When a surface Ti atom (bonded to 3 O, and to O of the adsorbate; 0.6 Å above the adsorbate-free surface's top heavy atom) beside reacted O3 (split into O (on Ti) and O2 (on Ti)) on O-terminated TiN(111) (1 ML of O on the sites of the next N layer, with H on one third of the O atoms) (1.08 nm⁻² coverage) is calculated with r²SCAN ΔSCF on r²SCAN+rVV10 geometries (remark: its lab check passed, but had no case like this; an idealized termination; other products may be lower), the Ti 2p3/2 binding energy shift relative to the substrate peak is 1.42 eV, the ΔBE_initial(Ti 2p3/2) vs. substrate peak is 0.99 eV and the ΔBE_final(Ti 2p3/2) vs. substrate peak is 0.43 eV. We ran RPBE ΔSCF on r²SCAN+rVV10 geometries on a surface Ti atom (bonded to 8 Si, and to F of the adsorbate; 0.1 Å above the adsorbate-free surface's top heavy atom) beside intact adsorbed SiF4 on pristine C54 TiSi2(001) (0.64 nm⁻² coverage) (remark: its lab check passed, but had no case like this; the thin slab distorts; the surface is metastable, as it has a lower form; a bond of the surface opens) and found that its Ti 2p3/2 binding energy shift relative to the substrate peak is 0.79 eV. We ran PBEsol ΔSCF on r²SCAN+rVV10 geometries on a Ti atom (in C9H21O3Ti; bonded to 3 O, and to 2 O of the surface) of the adsorbed product of the step O-H* + Ti(OiPr)4 → O-Ti(OiPr)3* + iPrOH on hydroxylated anatase TiO2(001), with 4.7 terminal OH per nm² (coverage 0.78 per nm²) (remark: its lab check passed, but had no case like this; the real surface's full reconstruction is left out; the product may have lower forms; less sure for a transition metal in a compound) and found that its Ti 2p3/2 binding energy shift relative to the substrate peak is -0.88 eV.